Simulation summary

NbW$_2$Al (#123) by rev-vdW-DF2 -> electronic DOS in a window of about ±0.4 eV centered on the Fermi energy 0.754 states/eV per atom